Compound; Space group; System; Functional; Distance between Pd and its closest neighboring atom in the bulk [angstrom]; net charge on the palladium atom from Löwdin population analysis, in the bulk [e]
Ta; Im-3m; Pd on Ta's site at the 1/2⟨111⟩ screw dislocation, Burgers vector 1/2⟨111⟩, line along ⟨111⟩, one defect per 8.5 Å of line; PBEsol; 2.84; 0.38